Calculated properties

MgZrO3 [Pnma] by r2SCAN -> formation energy -3.3 eV/atom
NaBaPO₄ [P3m1] by r2SCAN -> formation energy -2.9 eV/atom
NiV₂O₆ (nickel(II) metavanadate) [P-31m] by r²SCAN+U -> formation energy -2.0 eV/atom
Sr6Bi2AsP [P21/c] by r²SCAN+rVV10 -> formation energy -1.2 eV/atom
Ba8Bi3Sb2 [Cmmm] by r²SCAN+rVV10 -> formation energy -1.1 eV/atom
Ag2Au4Zn5 [P2/m] by r2SCAN -> formation energy -0.1 eV/atom
RaAtBr [Pnma] by r²SCAN+rVV10 -> formation energy -2.2 eV/atom
K3BS3O12 [Ibca] by r2SCAN -> formation energy -1.9 eV/atom
C₈H₁₀O₃ [P-1] by r²SCAN+rVV10 -> formation energy -0.4 eV/atom
YNi₂Pt₃ [P6/mmm] by r2SCAN -> formation energy -0.6 eV/atom
Mg₈RhIn₂ [Immm] by r2SCAN -> formation energy -0.2 eV/atom
CaMg₁₅ [P-6m2] by r2SCAN -> formation energy 0.0 eV/atom
Ni7SnSb2 [I4/mmm] by r2SCAN -> formation energy -0.1 eV/atom
Ca₂RuCu₃Ga₄ [P-4m2] by r2SCAN -> formation energy -0.4 eV/atom
Cs₇Ca₄(N₃)₁₅ [P-1] by r2SCAN -> formation energy -0.2 eV/atom
Ce₃Zn₁₁ [Immm] by r2SCAN -> formation energy -0.3 eV/atom
Sc₃I₇Br [P3m1] by r²SCAN+rVV10 -> formation energy -1.5 eV/atom
Mg14SiBi [P-6m2] by r2SCAN -> formation energy 0.0 eV/atom
La12ScCo7 [R-3] by r2SCAN -> formation energy 0.0 eV/atom
Cs₃Cr₂O₈H [C2/c] by r2SCAN -> formation energy -2.0 eV/atom
Sc5Mg3 [Cmmm] by r2SCAN -> formation energy 0.0 eV/atom
BaCrF₄ [C2/m] by r²SCAN+U -> formation energy -3.4 eV/atom
Rh₃Te₂ [Ibam] by r2SCAN -> formation energy -0.3 eV/atom
BaLaAsO [Pmc2₁] by r²SCAN+rVV10 -> formation energy -2.3 eV/atom